Computed values

Formula & Symmetry & Theory & Result & lab value \\
\hline
RbRu2O5F & I41md & r2SCAN & theoretical least direct gap 0.37 eV & - \\
K3BiAs2 & C2 & r2SCAN & theoretical least direct gap 0.94 eV; theoretical band gap with spin-orbit coupling 0.70 eV & - \\
MnFe2Se4 & I222 & HSE06 & theoretical least direct gap 2.05 eV & - \\
La3Au3Bi4 & I-43d & HSE06 & theoretical least direct gap 0.77 eV & - \\
Sr3NCl3 & Pm-3m & HSE06 & theoretical least direct gap 2.10 eV & - \\
Li2NiF5 & P2/m & r²SCAN+U & theoretical least direct gap 1.49 eV & - \\
Rb2NaLaSb2 & P-4m2 & HSE06 & theoretical least direct gap 1.89 eV & - \\
Magnéli phase V5O9 & - & r²SCAN+U & theoretical least direct gap 0.23 eV & band gap 0.2 eV \\